Simulation summary

r2SCAN-D4//ωB97X-D3(BJ) predicts that the gas-phase abstraction Nb(CH3)3Cl2 + H → Nb(CH3)3Cl + HCl (remark: the same calculation in ωB97M-V missed its lab check on activation energies) has an activation enthalpy at 298 K (from separated reactants, doublet path) of -0.9 kJ/mol.